Simulation summary

Compound & Symmetry & System & Functional & Result \\
\hline
(11-20) CoPt2Cu2 surface & R3m & 4.0 Å thick film & HSE06 & net magnetic moment 0.63 μB per atom \\
Sc6Zn5Si & Cmmm & - & PBEsol & formation energy -0.46 eV per atom \\